First-principles data

Formula & Space group & Case & Theory & Result \\
\hline
ordered Sr$_{0.5}$Ca$_{0.5}$PtP & P-3m1, no. 164 & - & r²SCAN+rVV10 & width of the hyperbolic range of photon energy 0.98 eV; chroma C* 14; lightness L* 81; redness a* -2; yellowness b* 14; least plasma energy over polarisations 1.11 eV \\
NaSnIBr2 & Cc & - & r²SCAN+rVV10 & volume 35.1 Å³ per atom \\
NbRhZn$_{2}$ & Fm-3m, no. 225 & - & r2SCAN meta-GGA & volume 14.4 Å³ per atom \\
Na$_{2}$HfF$_{6}$ & P-31m, no. 162 & gap: HSE06, wavelength: 589, thickness: 500 & r²SCAN with independent particles and HSE06's gap, at long wavelengths & long-wave refractive index by independent particles 1.43; long-wave birefringence by independent particles 0.004 \\